Relaxed structures from a DFT study of these cases:
- HfCl4 adsorbed on a full inhibitor layer of 3-hexyne (bound by hexyne → C6H10*; 0.6 per nm²) on a disordered RuO2 layer on Ru(0001), with 3.8 OH per nm² (a model of ruthenium's native oxide)
- the reaction HfCl4 → HfCl3* + Cl* at a full inhibitor layer of 3-hexyne (bound by hexyne → C6H10*; 0.6 per nm²) on a disordered RuO2 layer on Ru(0001), with 3.8 OH per nm² (a model of ruthenium's native oxide)

They can include metastable forms and reference structures, such as a clean host or a free molecule. Learned potentials proposed many of the starting structures, and made any amorphous part.

A slab (C6Cl4H16HfO35Ru91, net moment 2 μB), relaxed in r2SCAN+rVV10 with the first 25 atoms held:
153
Lattice="13.485 0 0 -6.7425 11.6784 0 0 0 25" pbc="T T F"
Ru 1.348 0.779 6
Ru 4.045 0.779 6
Ru 6.742 0.779 6
Ru 9.439 0.779 6
Ru 12.136 0.779 6
Ru 0 3.114 6
Ru 2.697 3.114 6
Ru 5.394 3.114 6
Ru 8.091 3.114 6
Ru 10.788 3.114 6
Ru -1.349 5.45 6
Ru 1.348 5.45 6
Ru 4.045 5.45 6
Ru 6.742 5.45 6
Ru 9.439 5.45 6
Ru -2.697 7.786 6
Ru 0 7.786 6
Ru 2.697 7.786 6
Ru 5.394 7.786 6
Ru 8.091 7.786 6
Ru -4.046 10.121 6
Ru -1.349 10.121 6
Ru 1.348 10.121 6
Ru 4.045 10.121 6
Ru 6.742 10.121 6
Ru 5.389 1.551 8.015
Ru 1.336 3.901 8.027
Ru 4.036 3.895 8.038
Ru 6.749 3.891 8.038
Ru 9.435 3.886 8.021
Ru -2.68 6.226 8.025
Ru -0.021 6.242 8.033
Ru -4.046 8.546 8.045
Ru -1.347 8.567 8.045
Ru 1.359 8.567 8.044
Ru 6.746 8.554 8.023
Ru -5.378 10.923 8.032
Ru -2.702 10.887 8.035
Ru 0.006 1.54 8.074
Ru 8.097 1.547 8.061
Ru 10.777 1.543 8.082
Ru 2.663 1.566 8.067
Ru -1.361 3.9 8.056
Ru 2.735 6.231 8.057
Ru 5.406 6.211 8.084
Ru 8.077 6.24 8.062
Ru 4.073 8.589 8.069
Ru 0.005 10.886 8.072
Ru 2.711 10.888 8.104
Ru 5.389 10.918 8.058
Ru 9.441 5.432 10.047
Ru 1.338 5.525 10.026
Ru 6.819 10.263 10.044
Ru 6.681 0.754 10.105
Ru 4.032 0.87 10.085
Ru 5.461 3.06 10.07
Ru 8.093 3.059 10.1
Ru 10.74 3.1 10.063
Ru -0.037 3.195 10.074
Ru 2.565 3.159 10.132
Ru 6.777 5.361 10.145
Ru -2.695 7.74 10.089
Ru -0.013 7.796 10.11
Ru 2.779 7.787 10.105
Ru 8.166 7.778 10.146
Ru -3.99 10.067 10.102
Ru 12.163 0.845 10.19
Ru 9.416 0.86 10.211
Ru -1.307 5.448 10.2
Ru 4.116 5.449 10.191
Ru 5.428 7.707 10.151
Ru 1.248 10.016 10.183
Ru -1.307 10.127 10.155
Ru 1.312 0.846 10.25
Ru 4.248 10.069 10.273
O 2.604 10.784 11.394
O -0.633 4.266 11.783
O -2.778 9.887 11.824
O 8.747 2.264 11.909
O 6.497 0.642 12.036
O 4.004 1.351 11.95
O 9.489 5.098 11.965
O 1.207 6.076 11.991
O 2.24 3.497 12.099
O 5.671 7.447 12.077
O 2.973 7.999 12.068
O 12.03 1.227 12.172
Ru 4.166 3.336 12.153
O 8.406 7.656 12.182
Ru 6.833 8.971 12.228
O 5.107 10.023 12.181
O 1.324 1.075 12.279
O 6.874 4.855 12.287
Ru 6.544 11.419 12.334
Ru -3.9 11.553 12.343
O 4.217 5.325 12.381
Ru 6.749 2.542 12.501
Ru -0.256 7.491 12.647
Ru -3.016 8.028 12.621
Ru -2.156 5.453 12.752
Ru 1.698 9.43 12.757
Ru -0.857 10.485 12.754
O -5.391 10.31 12.901
Ru 0.877 4.525 13.135
Ru 2.675 6.461 13.232
Ru 8.27 5.873 13.269
Ru 5.768 6.061 13.447
O 10.952 3.647 13.478
O -1.436 8.701 13.524
O 5.122 2.672 13.759
Ru 9.218 2.797 13.809
O -0.532 5.839 13.776
O -3.394 6.543 13.829
O 1.276 7.823 13.814
O 0.656 10.609 13.804
Ru 12.069 2.103 13.947
O 0.183 3.039 13.949
O -2.444 11.318 13.859
H 4.565 0.552 14.071
H 7.664 0.812 14.164
O 10.266 1.14 14.219
O 7.536 1.781 14.26
H 5.328 3.37 14.431
O 8.427 4.33 14.387
O 4.266 6.961 14.435
O 12.795 0.185 14.507
O 2.349 4.858 14.531
H 4.33 7.93 14.506
O 7.119 6.969 14.693
Cl 3.38 9.767 14.755
H 0.115 0.163 15.044
O 5.758 4.823 15.017
H 1.977 5.169 15.367
Hf 10.939 0.129 15.828
C 7.02 6.495 15.963
C 6.298 5.325 16.106
H -3.745 7.091 16.131
Cl 11.829 2.5 16.317
H 6.793 2.651 16.509
H 7.635 8.327 16.77
C 7.747 7.264 17.001
C 9.237 6.899 17.079
Cl 9.096 0.429 17.242
H 8.069 3.553 17.316
H 9.368 5.842 17.317
Cl 5.728 10.678 17.294
C 7.012 3.289 17.365
H 5.078 4.259 17.441
C 6.131 4.545 17.361
H -3.76 7.491 17.854
H 7.27 7.099 17.969
H 6.366 5.176 18.219
H 6.846 2.714 18.275

A slab (C6Cl4H16HfO35Ru91, net moment 2.4 μB), relaxed in r2SCAN+rVV10 with the first 25 atoms held:
153
Lattice="13.485 0 0 -6.7425 11.6784 0 0 0 25" pbc="T T F"
Ru 1.348 0.779 6
Ru 4.045 0.779 6
Ru 6.742 0.779 6
Ru 9.439 0.779 6
Ru 12.136 0.779 6
Ru 0 3.114 6
Ru 2.697 3.114 6
Ru 5.394 3.114 6
Ru 8.091 3.114 6
Ru 10.788 3.114 6
Ru -1.349 5.45 6
Ru 1.348 5.45 6
Ru 4.045 5.45 6
Ru 6.742 5.45 6
Ru 9.439 5.45 6
Ru -2.697 7.786 6
Ru 0 7.786 6
Ru 2.697 7.786 6
Ru 5.394 7.786 6
Ru 8.091 7.786 6
Ru -4.046 10.121 6
Ru -1.349 10.121 6
Ru 1.348 10.121 6
Ru 4.045 10.121 6
Ru 6.742 10.121 6
Ru 5.389 1.552 8.016
Ru 1.336 3.9 8.026
Ru 4.036 3.895 8.038
Ru 6.749 3.891 8.038
Ru 9.435 3.885 8.021
Ru -2.68 6.227 8.025
Ru -0.022 6.242 8.032
Ru -4.046 8.546 8.045
Ru -1.347 8.567 8.045
Ru 1.359 8.567 8.043
Ru 6.746 8.555 8.023
Ru -5.378 10.923 8.032
Ru -2.702 10.886 8.037
Ru 0.006 1.54 8.074
Ru 8.097 1.547 8.062
Ru 10.776 1.544 8.081
Ru 2.662 1.565 8.068
Ru -1.362 3.9 8.055
Ru 2.735 6.231 8.057
Ru 5.406 6.211 8.083
Ru 8.077 6.24 8.062
Ru 4.073 8.59 8.068
Ru 0.005 10.886 8.073
Ru 2.71 10.889 8.105
Ru 5.389 10.918 8.058
Ru 9.441 5.431 10.045
Ru 1.338 5.525 10.025
Ru 6.818 10.262 10.044
Ru 6.681 0.755 10.107
Ru 4.031 0.87 10.085
Ru 5.464 3.059 10.071
Ru 8.092 3.06 10.1
Ru 10.74 3.1 10.063
Ru -0.038 3.196 10.073
Ru 2.563 3.158 10.132
Ru 6.777 5.362 10.146
Ru -2.695 7.742 10.09
Ru 5.427 7.708 10.148
Ru -0.012 7.795 10.11
Ru 2.778 7.788 10.103
Ru 8.165 7.779 10.144
Ru -3.988 10.067 10.103
Ru 12.161 0.845 10.19
Ru 9.416 0.86 10.21
Ru -1.307 5.447 10.198
Ru 4.116 5.449 10.19
Ru 1.248 10.016 10.183
Ru -1.308 10.124 10.154
Ru 1.31 0.847 10.254
Ru 4.247 10.069 10.272
O 2.602 10.782 11.397
O -0.63 4.267 11.782
O -2.779 9.9 11.83
O 8.737 2.269 11.918
O 6.492 0.643 12.044
O 4 1.352 11.951
O 9.489 5.098 11.962
O 1.208 6.076 11.991
Ru 4.165 3.34 12.149
O 2.237 3.497 12.1
O 5.664 7.45 12.073
O 2.968 8.002 12.067
O 12.022 1.225 12.172
O 8.406 7.663 12.179
Ru 6.829 8.973 12.229
O 5.103 10.025 12.181
O 1.317 1.08 12.281
O 6.874 4.86 12.285
Ru 6.541 11.42 12.334
Ru -3.906 11.558 12.343
O 4.215 5.326 12.38
Ru 6.739 2.547 12.505
Ru -0.253 7.49 12.645
Ru -3.017 8.037 12.624
Ru -2.155 5.456 12.749
Ru 1.701 9.434 12.761
Ru -0.856 10.502 12.769
O -5.395 10.312 12.903
Ru 0.877 4.525 13.136
Ru 2.675 6.463 13.232
Ru 8.274 5.882 13.26
Ru 5.765 6.065 13.442
O 10.955 3.648 13.473
O -1.433 8.703 13.521
O 5.112 2.68 13.765
Ru 9.22 2.801 13.805
O -0.532 5.84 13.775
O -3.392 6.543 13.827
O 1.276 7.824 13.814
O 0.647 10.593 13.819
Ru 12.068 2.105 13.946
O 0.184 3.037 13.947
O -2.452 11.325 13.869
H 4.551 0.561 14.083
H 7.657 0.831 14.186
O 10.261 1.143 14.23
O 7.53 1.799 14.272
H 5.32 3.372 14.439
O 8.433 4.335 14.38
O 4.266 6.965 14.435
O 12.796 0.187 14.509
O 2.35 4.86 14.531
H 4.327 7.935 14.499
O 7.109 6.998 14.666
Cl 3.38 9.771 14.766
H 0.119 0.166 15.043
O 5.78 4.839 15.032
H 1.977 5.171 15.367
H -5.063 8.963 15.703
Hf 10.946 0.134 15.831
C 7.039 6.54 15.936
H -3.872 7.687 15.989
C 6.326 5.362 16.102
Cl 11.839 2.503 16.319
C -4.674 8.267 16.448
H 7.049 2.763 16.597
C 7.706 7.36 16.984
Cl 9.116 0.433 17.264
H -4.253 8.854 17.263
Cl 5.746 10.675 17.29
C 7.193 3.442 17.438
H 8.222 3.804 17.399
H 5.173 4.227 17.44
C 6.196 4.608 17.377
H 6.94 7.978 17.474
H 8.098 6.692 17.756
H 6.345 5.285 18.22
H 7.063 2.878 18.362

A slab (C6H16O35Ru91, net moment 2 μB), relaxed in r2SCAN+rVV10 with the first 25 atoms held:
148
Lattice="13.485 0 0 -6.7425 11.6784 0 0 0 25" pbc="T T F"
Ru 1.348 0.779 6
Ru 4.045 0.779 6
Ru 6.742 0.779 6
Ru 9.439 0.779 6
Ru 12.136 0.779 6
Ru 0 3.114 6
Ru 2.697 3.114 6
Ru 5.394 3.114 6
Ru 8.091 3.114 6
Ru 10.788 3.114 6
Ru -1.349 5.45 6
Ru 1.348 5.45 6
Ru 4.045 5.45 6
Ru 6.742 5.45 6
Ru 9.439 5.45 6
Ru -2.697 7.786 6
Ru 0 7.786 6
Ru 2.697 7.786 6
Ru 5.394 7.786 6
Ru 8.091 7.786 6
Ru -4.046 10.121 6
Ru -1.349 10.121 6
Ru 1.348 10.121 6
Ru 4.045 10.121 6
Ru 6.742 10.121 6
Ru 5.387 1.553 8.02
Ru 1.339 3.9 8.031
Ru 4.035 3.896 8.041
Ru 6.748 3.889 8.047
Ru 9.435 3.881 8.015
Ru -2.68 6.229 8.021
Ru -0.015 6.244 8.032
Ru -4.045 8.546 8.047
Ru -1.347 8.568 8.05
Ru 1.356 8.564 8.038
Ru 6.746 8.556 8.018
Ru -5.377 10.918 8.038
Ru -2.702 10.887 8.04
Ru 0.005 1.539 8.066
Ru 8.095 1.545 8.06
Ru 10.779 1.547 8.072
Ru 2.665 1.567 8.07
Ru -1.362 3.894 8.055
Ru 2.735 6.227 8.059
Ru 5.405 6.206 8.086
Ru 8.073 6.24 8.059
Ru 4.075 8.588 8.066
Ru -0.001 10.89 8.066
Ru 2.714 10.888 8.103
Ru 5.39 10.915 8.068
Ru 9.443 5.431 10.031
Ru 1.339 5.529 10.034
Ru 6.681 0.755 10.111
Ru 4.029 0.875 10.096
Ru 5.461 3.062 10.087
Ru 8.087 3.056 10.098
Ru 10.743 3.097 10.06
Ru -0.041 3.193 10.075
Ru 2.56 3.159 10.149
Ru -2.691 7.742 10.092
Ru -0.015 7.797 10.114
Ru 2.778 7.786 10.095
Ru 8.166 7.781 10.147
Ru 1.252 10.027 10.149
Ru -3.994 10.074 10.108
Ru 6.818 10.252 10.055
Ru 1.314 0.836 10.228
Ru 12.161 0.812 10.174
Ru 9.425 0.855 10.196
Ru -1.304 5.44 10.164
Ru 4.115 5.449 10.197
Ru 6.776 5.36 10.15
Ru 5.432 7.701 10.152
Ru -1.3 10.121 10.163
Ru 4.253 10.058 10.28
O 2.609 10.781 11.383
O -0.575 4.283 11.772
O -2.737 9.897 11.829
O 8.782 2.231 11.927
O 9.491 5.124 11.939
O 6.52 0.628 12.041
O 4.007 1.354 11.964
O 1.197 6.106 12.005
O 2.231 3.484 12.12
O 5.697 7.424 12.073
O 2.98 7.995 12.062
O 11.891 1.123 12.198
Ru 4.151 3.338 12.18
O 8.423 7.665 12.179
Ru 6.828 8.967 12.238
O 5.09 9.991 12.226
O 1.303 1.048 12.26
O 6.875 4.839 12.306
O 4.213 5.329 12.412
Ru 6.537 11.393 12.377
Ru -3.9 11.549 12.351
Ru 6.787 2.538 12.502
Ru -3 8.047 12.639
Ru -2.144 5.498 12.702
Ru -0.273 7.513 12.681
Ru 1.681 9.399 12.669
Ru -0.823 10.479 12.779
O -5.38 10.292 12.908
Ru 0.874 4.562 13.152
Ru 2.674 6.487 13.245
O 10.972 3.655 13.252
Ru 8.291 5.863 13.264
Ru 5.782 6.061 13.463
O -1.435 8.724 13.585
Ru 9.282 2.779 13.748
Ru 12.06 2.105 13.809
O 5.166 2.697 13.762
O -0.546 5.848 13.781
O -3.379 6.528 13.827
O 1.305 7.853 13.825
O 0.751 10.601 13.784
O -2.43 11.325 13.862
O 0.104 3.049 14.044
H 4.572 0.562 14.067
H 7.691 0.782 14.107
O 7.61 1.751 14.239
O 8.443 4.283 14.343
O 12.893 0.295 14.393
H 5.382 3.4 14.425
O 4.296 7.089 14.399
O 2.3 4.943 14.605
O 7.178 6.962 14.661
H 5.446 11.432 14.772
O 10.525 1.92 14.865
O 5.75 4.858 15.074
H 4.206 6.757 15.302
H 1.843 5.274 15.389
C 7.173 6.459 15.933
H 7.885 9.14 15.941
C 6.418 5.333 16.122
H 7.077 2.698 16.492
H 9.096 7.032 16.548
C 8.06 7.185 16.877
C 7.768 8.688 16.927
H 8.31 3.666 17.293
H 6.748 8.876 17.268
C 7.273 3.334 17.356
C 6.321 4.536 17.379
H 5.288 4.188 17.478
H -5.029 9.188 17.608
H 7.976 6.739 17.869
H 6.535 5.173 18.239
H 7.153 2.738 18.262

A slab (C6Cl4H16HfO35Ru91, net moment 0.6 μB), relaxed in r2SCAN+rVV10 with the first 25 atoms held:
153
Lattice="13.485 0 0 -6.7425 11.6784 0 0 0 25" pbc="T T F"
Ru 1.348 0.779 6
Ru 4.045 0.779 6
Ru 6.742 0.779 6
Ru 9.439 0.779 6
Ru 12.136 0.779 6
Ru 0 3.114 6
Ru 2.697 3.114 6
Ru 5.394 3.114 6
Ru 8.091 3.114 6
Ru 10.788 3.114 6
Ru -1.349 5.45 6
Ru 1.348 5.45 6
Ru 4.045 5.45 6
Ru 6.742 5.45 6
Ru 9.439 5.45 6
Ru -2.697 7.786 6
Ru 0 7.786 6
Ru 2.697 7.786 6
Ru 5.394 7.786 6
Ru 8.091 7.786 6
Ru -4.046 10.121 6
Ru -1.349 10.121 6
Ru 1.348 10.121 6
Ru 4.045 10.121 6
Ru 6.742 10.121 6
Ru 5.386 1.556 8.024
Ru 1.336 3.897 8.03
Ru 4.033 3.895 8.041
Ru 6.746 3.888 8.05
Ru 9.433 3.883 8.018
Ru -2.679 6.228 8.031
Ru -0.02 6.24 8.025
Ru -1.355 8.562 8.04
Ru 1.362 8.572 8.034
Ru 6.748 8.555 8.018
Ru -5.373 10.918 8.034
Ru -2.705 10.894 8.03
Ru 0.005 1.538 8.066
Ru 8.094 1.549 8.061
Ru 10.779 1.547 8.075
Ru 2.664 1.568 8.069
Ru -1.362 3.899 8.056
Ru 2.734 6.232 8.058
Ru 5.405 6.206 8.086
Ru 8.073 6.24 8.063
Ru -4.042 8.543 8.054
Ru 4.072 8.586 8.069
Ru 0.007 10.897 8.065
Ru 2.715 10.891 8.093
Ru 5.389 10.915 8.065
Ru 9.436 5.426 10.041
Ru 1.337 5.523 10.027
Ru 6.822 10.243 10.045
Ru 6.683 0.754 10.115
Ru 4.028 0.866 10.097
Ru 5.447 3.063 10.092
Ru 8.087 3.056 10.105
Ru 10.743 3.098 10.062
Ru -0.044 3.19 10.075
Ru 2.555 3.155 10.149
Ru -2.69 7.736 10.107
Ru 5.428 7.7 10.149
Ru -0.003 7.806 10.089
Ru 2.77 7.783 10.111
Ru -3.973 10.072 10.111
Ru -1.307 10.135 10.107
Ru 1.311 0.834 10.231
Ru 12.159 0.81 10.17
Ru 9.421 0.854 10.201
Ru -1.303 5.447 10.193
Ru 4.106 5.446 10.192
Ru 6.77 5.355 10.154
Ru 8.169 7.784 10.154
Ru 1.255 10.026 10.163
Ru 4.253 10.057 10.274
O 2.612 10.788 11.382
O -0.607 4.239 11.78
O 8.761 2.205 11.936
O 9.45 5.09 11.948
O -2.789 9.862 11.867
O 6.516 0.582 12.043
O 3.999 1.342 11.968
O 1.193 6.049 12.005
O 2.206 3.466 12.125
O 5.691 7.422 12.07
O 2.918 7.971 12.073
O 11.877 1.114 12.189
Ru 4.123 3.332 12.191
O 8.435 7.642 12.194
Ru 6.84 8.959 12.222
O 5.108 9.965 12.172
O 1.291 1.042 12.263
O 6.841 4.83 12.306
O 4.16 5.337 12.409
Ru 6.527 11.388 12.377
Ru -3.914 11.542 12.36
Ru 6.764 2.501 12.504
Ru -0.273 7.442 12.56
Ru -2.183 5.456 12.718
Ru -3.037 8.015 12.693
Ru 1.7 9.442 12.719
Ru -0.926 10.452 12.702
O -5.393 10.285 12.921
Ru 0.841 4.521 13.168
O 10.939 3.633 13.289
Ru 8.26 5.836 13.277
Ru 2.646 6.449 13.275
Ru 5.736 6.06 13.462
O -1.363 8.691 13.597
Ru 12.02 2.067 13.821
O 5.137 2.666 13.758
Ru 9.244 2.747 13.768
O -0.572 5.831 13.762
O -3.41 6.474 13.851
O 1.159 7.895 13.859
O 0.516 10.491 13.945
O -2.449 11.28 13.884
H 4.571 0.505 14.12
O 0.067 3.009 14.064
H 7.635 0.755 14.2
O 7.573 1.731 14.255
O 8.398 4.251 14.35
O 12.798 0.233 14.371
H 5.343 3.361 14.43
O 4.241 7.032 14.418
H 4.237 8.013 14.43
Cl 3.262 9.974 14.493
O 2.293 4.891 14.59
O 7.12 6.939 14.685
H 5.3 11.368 14.657
O 10.484 1.871 14.864
O 5.699 4.846 15.048
H 1.925 5.265 15.407
Hf 0.056 8.971 15.477
C 7.095 6.437 15.942
H 8.098 9.04 15.877
C 6.314 5.303 16.113
Cl -1.98 8.275 16.427
H 6.871 2.639 16.495
H 9.015 6.865 16.669
Cl 1.408 7.489 16.742
C 7.976 7.129 16.911
C 7.832 8.654 16.862
Cl 0.306 10.838 16.874
H 6.808 8.957 17.087
H 8.13 3.563 17.312
C 7.079 3.274 17.357
H 5.125 4.208 17.445
C 6.172 4.513 17.364
H -4.984 9.113 17.589
H 7.781 6.747 17.914
H 6.397 5.144 18.225
H 6.919 2.687 18.261

A slab (C6Cl4H16HfO35Ru91, net moment 0.6 μB), relaxed in r2SCAN+rVV10 with the first 25 atoms held:
153
Lattice="13.485 0 0 -6.7425 11.6784 0 0 0 25" pbc="T T F"
Ru 1.348 0.779 6
Ru 4.045 0.779 6
Ru 6.742 0.779 6
Ru 9.439 0.779 6
Ru 12.136 0.779 6
Ru 0 3.114 6
Ru 2.697 3.114 6
Ru 5.394 3.114 6
Ru 8.091 3.114 6
Ru 10.788 3.114 6
Ru -1.349 5.45 6
Ru 1.348 5.45 6
Ru 4.045 5.45 6
Ru 6.742 5.45 6
Ru 9.439 5.45 6
Ru -2.697 7.786 6
Ru 0 7.786 6
Ru 2.697 7.786 6
Ru 5.394 7.786 6
Ru 8.091 7.786 6
Ru -4.046 10.121 6
Ru -1.349 10.121 6
Ru 1.348 10.121 6
Ru 4.045 10.121 6
Ru 6.742 10.121 6
Ru 5.386 1.556 8.024
Ru 1.337 3.897 8.031
Ru 4.033 3.895 8.041
Ru 6.746 3.888 8.05
Ru 9.433 3.883 8.018
Ru -2.679 6.228 8.031
Ru -0.02 6.24 8.025
Ru -1.354 8.562 8.04
Ru 1.362 8.573 8.035
Ru 6.748 8.555 8.017
Ru -5.373 10.918 8.035
Ru -2.706 10.893 8.031
Ru 0.006 1.538 8.067
Ru 8.094 1.55 8.061
Ru 10.778 1.548 8.075
Ru 2.664 1.567 8.071
Ru -1.362 3.899 8.056
Ru 2.735 6.232 8.059
Ru 5.405 6.206 8.086
Ru 8.073 6.239 8.063
Ru -4.042 8.543 8.052
Ru 4.072 8.586 8.069
Ru 0.007 10.896 8.065
Ru 2.714 10.892 8.094
Ru 5.388 10.915 8.063
Ru 9.436 5.428 10.04
Ru 1.338 5.523 10.027
Ru 6.819 10.243 10.042
Ru 6.683 0.754 10.114
Ru 4.029 0.867 10.098
Ru 5.45 3.063 10.092
Ru 8.086 3.056 10.105
Ru 10.744 3.099 10.062
Ru -0.043 3.191 10.075
Ru 2.555 3.155 10.149
Ru -2.689 7.738 10.105
Ru 5.427 7.701 10.15
Ru -0.003 7.806 10.089
Ru 2.77 7.784 10.111
Ru -3.979 10.073 10.11
Ru -1.309 10.134 10.11
Ru 1.308 0.832 10.24
Ru 12.158 0.811 10.168
Ru 9.421 0.854 10.201
Ru -1.303 5.447 10.191
Ru 4.106 5.446 10.194
Ru 6.771 5.356 10.155
Ru 8.171 7.784 10.153
Ru 1.255 10.027 10.164
Ru 4.253 10.057 10.274
O 2.613 10.79 11.381
O -0.603 4.242 11.779
O 8.762 2.21 11.937
O 9.453 5.096 11.947
O -2.777 9.866 11.863
O 6.519 0.587 12.043
O 4.002 1.347 11.967
O 1.197 6.051 12.005
O 2.209 3.47 12.126
O 5.694 7.426 12.071
O 2.92 7.975 12.073
O 11.879 1.116 12.187
Ru 4.126 3.336 12.189
O 8.438 7.645 12.195
Ru 6.844 8.962 12.222
O 5.113 9.971 12.172
O 1.296 1.052 12.269
O 6.844 4.834 12.307
O 4.163 5.34 12.409
Ru 6.533 11.394 12.372
Ru -3.911 11.544 12.355
Ru 6.765 2.506 12.505
Ru -0.269 7.444 12.559
Ru -2.179 5.459 12.717
Ru -3.033 8.019 12.692
Ru 1.702 9.445 12.72
Ru -0.921 10.458 12.703
O -5.387 10.29 12.914
Ru 0.844 4.524 13.169
O 10.944 3.631 13.276
Ru 8.265 5.839 13.278
Ru 2.648 6.452 13.275
Ru 5.739 6.064 13.463
O -1.358 8.695 13.595
Ru 12.028 2.07 13.82
O 5.136 2.667 13.758
Ru 9.25 2.75 13.768
O -0.57 5.834 13.762
O -3.406 6.477 13.849
O 1.162 7.899 13.86
O 0.52 10.496 13.949
O -2.446 11.285 13.882
H 4.573 0.511 14.117
O 0.068 3.017 14.072
H 7.637 0.763 14.204
O 7.575 1.74 14.258
O 12.804 0.234 14.368
H 5.342 3.361 14.431
O 8.407 4.255 14.351
O 4.243 7.035 14.419
H 4.239 8.017 14.428
Cl 3.267 9.978 14.494
O 2.296 4.894 14.591
O 7.125 6.94 14.688
H 5.305 11.37 14.653
O 10.495 1.89 14.871
O 5.704 4.846 15.048
H 1.928 5.27 15.407
Hf 0.056 8.976 15.476
C 7.105 6.433 15.942
H 8.043 9.056 15.926
C 6.322 5.298 16.111
Cl -1.994 8.321 16.427
H 7.006 2.665 16.518
H 9.027 6.88 16.642
Cl 1.379 7.464 16.739
C 7.988 7.117 16.913
C 7.815 8.64 16.908
Cl 0.345 10.83 16.883
H 6.793 8.918 17.172
H 8.201 3.663 17.347
C 7.167 3.316 17.378
H 5.162 4.142 17.419
C 6.192 4.503 17.362
H -4.988 9.092 17.626
H 7.821 6.705 17.908
H 6.362 5.146 18.226
H 7.026 2.728 18.284
